polar o-ZrO2 with 12.5% of the cations replaced by Al and 3.12% of the O sites left vacant as compensation (σ = 0, Zr28Al4O62 SQS (one configuration), lowest path found for P reversal of 32 f.u., no constraint on the path) was studied in r2SCAN+rVV10 (remark: the polar phase is strongly distorted), where its cell volume per cation at the saddle point equals 32.91 Å^3 and its calculated E_g (at the transition state) equals 4.07 eV.

Within r2SCAN+rVV10, the band of the antisymmetric deformation of CH3 bonded to N (12 modes per cell) at the reacting site after the step N-H* + Hf(NMe2)4 → N-Hf(NMe2)3* + HNMe2 on β-Si3N4(0001) with 6.0 NH2 and 6.0 NH per nm² (1.5 nm² cell) (remark: such values missed their lab check in r2SCAN+rVV10; the product may have lower forms) is found to have a harmonic wavenumber of the lowest mode in the band of 1453 cm⁻¹, a highest harmonic frequency in the band of 1502 cm⁻¹, an ω_harm for an E-field along the surface normal of 1489 cm⁻¹ and an IR frequency in the harmonic approximation, with the E-field along the surface of 1475 cm⁻¹.

An In atom (bonded to 5 O at 2.06 to 2.36 Å) in InGaZnO4 in a low-density amorphous state at 5.24 g/cm³ (defect-free, melt-quenched sample 3) was studied in DFT-r2SCAN (remark: such values missed their lab check, which had only other elements; a learned potential made the glass), where its quadrupole coupling constant C_Q of ¹¹⁵In equals 213 MHz and its asymmetry η_Q of the quadrupole coupling tensor equals 0.61.

Within r2SCAN+rVV10, a full inhibitor layer of trimethoxy(propyl)silane (bound by Si(nPr)(OMe)3 → SiC5H13O2* + CH3O*) on amorphous MoO3 with 4.1 OH/nm² (model of the native oxide on Mo) (1.46 nm² supercell, coverage of 1.4 molecules/nm²) (remark: not fully relaxed; one patch of a glass that a learned potential made; the reference surface relaxed to a lower form) is found to have a largest gap diameter with the least tightly bound molecule missing of 7.3 angstrom, a surface coverage θ from the molecules' van der Waals radii of 0.75, a widest opening diameter of 2.5 angstrom and a mean thickness of the molecular layer, from the surface to each molecule's top atom of 3.7 angstrom.

The reaction Si-O + HF → Si-F + H-O of one molecule with one Si-O bond in x = 1.5 composition of a-SiOₓ modeled by Si44O66 (one bond chosen as representative, 1.64 Å long, coordination 4 O at the attacked Si and 2 Si at the leaving O, angle at that O 124°) was studied in PBE0-D3(BJ) on r2SCAN+rVV10 geometries (remark: not checked against measurements; the glass is a bond-switching model), where its pre-reactive complex energy relative to the separated reactants (free molecule and empty glass) equals -0.43 eV.

the Cu(701) surface in No. 225 (unreconstructed (100) vicinal) was studied in RPBE on rescaled PBEsol geometries (remark: not checked against measurements), where its surface energy per unit area equals 1.29 J m-2. In the lab, Cu (Fm-3m) shows a mean surface energy of 1.67 J/m².

A substitutional Li atom (Li_C) in C in No. 227 (charge state +1, 2 unpaired electrons, off-center Li, free-carrier scattering neglected, defect concentration 1 × 10²⁰ cm⁻³) was studied in r2SCAN + T-matrix and Boltzmann transport (remark: this method missed its lab check on dopants that give free carriers; leaves out scattering by the defect's spin or reorientation; rough, as an atom is too loosely held to be harmonic), where its κ_L reduction at 300 K equals 73 % and its Δ(1/κ) at 300 K equals 1.1 m K/kW.

Si3H8 on the Si-terminated (10-12) surface of TaSi2 precovered with 6.5 I/nm² (cell cross-section 1.53 nm^2) was studied in r2SCAN+rVV10//rev-vdW-DF2 (remark: the same calculation in rev-vdW-DF2 missed its lab check on clean surfaces; the surface itself rearranges; an adsorbed state may be short-lived; it may split as it lands; the search may have missed a lower arrangement of the layer; it binds differently on the clean surface), where its adsorption energy penalty vs. the clean surface (positive = weaker binding) equals 0.72 eV.

Within optB88-vdW//r2SCAN+rVV10, the reaction Ru(tmm)(CO)3 → Ru(tmm)(CO)2* + CO (Ru(tmm)(CO)3 = tricarbonyl(trimethylenemethane)ruthenium) on fluorine-terminated TiN(111) with fluorine on every site that the next nitrogen layer would occupy (simulation cell cross-section 0.93 nm²) (remark: r2SCAN+rVV10 missed its lab check on barriers; a higher saddle may lie on the way) is found to have an activation energy E_a referenced to the adsorbed state of 1.77 eV and an apparent activation energy relative to the separated reactants of 1.26 eV.

Within CCSD(T)//ωB97X-D3(BJ), the gas-phase dissociative ionization e⁻ + GaEtCl2 → GaCl2⁺ + C2H5 + 2 e⁻ (remark: not checked against measurements) is found to have a thermochemical threshold at 0 K of 11.23 eV.

Within DD-r2SCAN, B on Si's site next to interstitial Cu in alpha-quartz SiO2 in P3221 (in its lowest form at each charge) (remark: not checked against measurements) is found to have a lowest principal elastic dipole moment at charge 0 (positive sign: defect expands the lattice) of -3.9 eV, an intermediate eigenvalue of the elastic dipole tensor in charge state 0 (positive for lattice expansion) of -2.3 eV and a P_1 in the 0 charge state (elastic dipole principal values ordered P_1 ≥ P_2 ≥ P_3, positive for dilatation of the crystal) of 1.9 eV.

Within ωB97M(2) with measured sublimation enthalpies, the reaction MoO2I2(g) + 3 BH3(g) → Mo(s) + BHI2(g) + 2 BH2OH(g) + H2(g) (remark: the same calculation in ωB97M-V missed its lab check) is found to have an enthalpy of reaction at 298 K of -3.92 eV.

Within DD-PBE0 on r2SCAN geometries, ordinary-density a-SiO2 from a bond-switching model, with one extra Cu atom (+1 charge state, Fermi level at the middle of the gap, averaged over supercells using the most stable site in each) (remark: not checked against measurements; the glass is a bond-switching model) is found to have an incorporation energy relative to an isolated Cu atom of -2.06 eV.

An O atom (bonded to 2 Si at 1.59 Å with an angle of 163°; 3.6 Å from the defect's centre; 3.9 Å into the amorphous SiO2 from the interface) at an O vacancy (charge 0; 2.5 Å into the amorphous SiO2 from the interface) in a stack of atomistic model 2 of SiO2 on the (001) surface of silicon was studied in HSE06 ΔSCF (remark: atoms' shifts narrowly missed their lab check; one small model of the interface), where its O 1s BE shift (reference: mean peak position inside the amorphous SiO2, defect absent) equals -0.21 eV.

SiMe4 adsorbed on Si(100)-(2×1), with one Cl on each dimer atom (adsorbed without dissociation, 0.85/nm²) was studied in r2SCAN+rVV10, where its E_def(surface) equals 0.00 eV, its adsorbate deformation energy equals 0.00 eV, its interaction energy between the deformed adsorbate and the deformed surface equals -0.29 eV and its non-local van der Waals contribution to the adsorption energy equals -0.21 eV.

tetragonal (P42/nmc) Hf0.5Zr0.5O2 with Dy on 6.25% of the cation sites and compensating vacancies on 1.56% of the O sites (stress-free, one quasi-random Hf15Zr15Dy2O63 cell) was studied in r2SCAN+rVV10, where its effective coordination number of Dy equals 7.7, its mean bond distance of Dy to its bonded neighbours equals 2.324 angstrom, its effective coordination number of Hf equals 6.6, its mean bond distance of Hf to its bonded neighbours equals 2.137 angstrom, its effective coordination number of Zr equals 6.9 and its mean bond distance of Zr to its bonded neighbours equals 2.162 angstrom.

A Ge-on-Ga substitution paired with a missing Ga atom (Ge_Ga–v_Ga) in beta-Ga2O3 (charge -1, spin 1/2, on the Ga site with 4 O at a mean 1.84 Å and the Ga site with 4 O at a mean 1.84 Å, about Cs symmetry, nucleus: O with 4 Ga at 1.87 to 2.12 Å, 2.56 Å from the atom with the most spin, mean of 2 alike) was studied in DFT-HSE06 (remark: this charge is never the stable one), where its integrated p spin density inside the atomic PAW sphere equals 0.036 electrons.

Within RPBE on r2SCAN+rVV10 geometries, one Cu adatom on freestanding monolayer h-BN with a single V_B, in-plane lattice expanded by 2% biaxially (remark: not checked against measurements; leaving the opening costs more) is found to have a ΔE‡ for passage through the sheet, relative to the landing site of 0.76 eV.

Within HSE06-D3//r2SCAN+rVV10, SiMe3(NMe2) adsorbed on a free monolayer of MoS2 (adsorbed without dissociation, 0.72/nm²) (remark: not checked against measurements) is found to have an adsorption energy, negative when adsorption is favourable of -0.76 eV.

W on Si's site in 4H-SiC in P63mc (4H polytype, charge 0, spin 1, on the quasi-cubic site of Si, about C3v symmetry, nucleus: C with 4 Si at 1.88 to 1.89 Å, 4.34 Å from the atom with the most spin, mean of 6 alike) was studied in r2SCAN on HSE06 geometries (remark: in a test radical the isotropic part was over 25% off the all-electron value), where its carbon-13 contact hyperfine coupling equals 2.48 MHz and its ¹³C anisotropic hyperfine parameter b (A∥ = a + 2b) equals 0.34 MHz.

Within r2SCAN with HSE06 band edges, a P-on-Hf substitution (P_Hf) in ferroelectric orthorhombic HfO2 (optimal growth conditions for doping, P at 0 eV and Hf at -4.22 eV on a chemical-potential scale where the pure elements are 0) (remark: not checked against measurements) is found to have a ΔE_f(q = +1) with the Fermi energy at the VBM of 0.05 eV, a ΔE_f(q = 0) with the Fermi energy at the VBM of 3.58 eV, a ΔE_f(q = -1) with the Fermi energy at the VBM of 6.49 eV and a formation energy for E_F in the middle of the band gap of 3.09 eV.

a vacuum-separated ZrO2 (100) slab containing 6 cation planes and constructed from the antipolar orthorhombic structure (space group Pbca) (Miller indices referred to a 10.1 × 5.3 × 5.1 Å cell, 3 H2O adsorbed per 27 Å² surface cell on each side) was studied in r2SCAN+rVV10 (remark: not checked against measurements), where its d_1,2 (cation layers numbered from the surface, mean of both surfaces) equals 2.315 angstrom, its d_2,3 (cation layers numbered from the surface, mean of both surfaces) equals 2.707 angstrom and its d_3,4 (cation layers numbered from the surface, mean of both surfaces) equals 2.326 angstrom.

Within HSE06 on r2SCAN geometries, a Zn atom (bonded to 4 O; to 5 O without the defect; 2.59 Å from the defect) at an O vacancy (charge 0; the missing O was bonded to 2 In, 1 Ga and 1 Zn; nearest metals In at 1.4 Å, Ga at 1.6 Å, In at 2.5 Å, Zn at 2.6 Å and Ga at 3.7 Å) in amorphous phase of In-Ga-Zn-O with 1:3:2 cation stoichiometry (remark: such values missed their lab check; a learned potential made the glass) is found to have a ⁶⁷Zn quadrupole coupling constant (C_Q) of 26.1 MHz.

Within RPBE, O at the Mo/β-Si3N4 coincidence phase boundary, (110) plane of Mo against (0001) plane of β-Si3N4 (one solute per 1.05 nm² of interface, lattice-matched at 15:2 surface cells with a 19.5° twist, mismatch strain of 3.6% and 1.5% taken up by Si3N4) (remark: not checked against measurements; an idealized interface, with no sites tried inside the Si3N4) is found to have an impurity segregation energy at the preferred site with respect to an interstitial position in bulk Mo (negative = exothermic) of -2.75 eV.

the Si-O hydrolysis step in acidic wet etching of SiO2 (modeled by the Si(OSiH3)2Cl-OSiH3 cluster) with aqueous H3O⁺ (3 additional explicit water molecules, 1 M etchant, associative pathway, not the lowest path found) was studied in ωB97M-V/SMD//B3LYP-D4 (remark: this method missed its lab check; a structure keeps a stray imaginary mode; probably too high, as the hydronium must stay beside the bond), where its Gibbs energy of activation at 25 °C taken as the largest increase from the reactants or any preceding minimum equals 117.4 kJ/mol.

the Mo2N(001) slab (β phase, Mo/N termination) with Mo(NH2)F4 adsorbed was studied in rev-vdW-DF2 (remark: this method missed its lab check), where its formation energy relative to Mo(s), HF(g), NH3(g) and H2(g) equals -6.18 eV.

A substrate-free layer, 0.66 nm thick, parallel to the (100) plane of CoSi in No. 198 (12 atomic layers, Co/Si termination on both surfaces, each cut 0.87 Å above the next Co/Si layer, ordered N adlayer on the top surface at 5.2 atoms/nm², T = 300 K, transport along the lower-conductance in-plane <100> direction) was studied in DFT-r2SCAN (remark: not checked against measurements; magnetic here, unlike the bulk, perhaps spuriously; functionals differ widely on its moments), where its width-normalized ballistic conductance at ΔE_F = -0.2 eV equals 1.94 G₀/nm, its width-normalized ballistic conductance at ΔE_F = -0.1 eV equals 2.20 G₀/nm, its width-normalized ballistic conductance at ΔE_F = +0.1 eV equals 1.93 G₀/nm and its width-normalized ballistic conductance at ΔE_F = +0.2 eV equals 2.07 G₀/nm.

Within ωB97M-V/SMD//B3LYP-D4, the third intermediate in the aqueous cleavage of the Ge-O bond of Ge(OH)2F-OGe(OH)3 (a cluster model of GeO2) by F⁻ (3 further explicit waters, etchant at 1 mol/L, associative path; at this point: adduct) is found to have a Ge(central)–O(leaving) Wiberg index of 0.25, a charge of the central Ge in Knizia's intrinsic atomic orbital scheme of 1.76 e and an IAO charge on the leaving O of -0.81 e.

Within harmonic transition-state theory on r2SCAN+rVV10//rev-vdW-DF2, *CHOH → *COH + *H on the Al/Ir-terminated IrAl(110) facet (remark: the same calculation in rev-vdW-DF2 missed its lab check on barriers) is found to have a log10(k_1/s⁻¹), forward step, T = 200 °C of 4.0, a log10(k_1/s⁻¹), forward step, T = 300 °C of 5.6, a log10(k_1/s⁻¹), forward step, T = 400 °C of 6.7 and a base-10 logarithm of the per-site reverse rate constant in s⁻¹ at 300 °C and unit coverages of 1.1.

Within PBE0-D3(BJ)/SMD//B3LYP-D4, the reaction in water in which H2O2, acting with NH3, oxidizes the Ge–Si bond of Ge(SiH3)(OH)2-SiH3 (a molecular model of SiGe) (3 additional explicit water molecules, 1 M preassociated etchant, stepwise oxidation) (remark: this method missed its lab check) is found to have a product-complex free energy at 25 °C, referenced to the free reactants of -415.3 kJ/mol.

A F-on-O substitution (F_O) in cubic In2O3 (net charge +1 e) was studied in DFT-HSE06, where its on-site spring constant k_min of fluorine in the most compliant direction equals 3.4 eV/Å², its F self-force constant in the principal direction of intermediate stiffness equals 4.5 eV/Å² and its on-site spring constant k_max of fluorine in the direction of greatest stiffness equals 9.1 eV/Å².

polar o-Hf0.5Zr0.5O2 with 6.25% of the cations replaced by Lu and 1.56% of the O sites left vacant as compensation (zero stress, one Hf15Zr15Lu2O63 SQS supercell, coherent switching path through the t-phase) was studied in DFT (LDA) (remark: the same calculation in r2SCAN+rVV10 missed its lab check; real films switch at far lower fields), where its intrinsic coercive field for forward switching, from the steepest slope of the energy path equals 10.1 MV/cm and its ideal coercive field from the steepest point of the switching energy profile, backward equals 9.2 MV/cm.